DFT results

1. C$_{10}$H$_8$Br$_2$CdI$_2$N$_2$ (space group No. 14): HSE06 calculated smallest direct gap 3.86 eV, bandgap calculated with spin–orbit coupling (SOC) 3.54 eV, calculated direct band gap with SOC 3.76 eV
2. CoFeTa$_2$ (space group No. 38): r2SCAN average QTAIM atomic volume of Ta 14.0 Å3, average QTAIM atomic volume of Fe 14.2 Å3, average QTAIM atomic volume of Co 14.3 Å3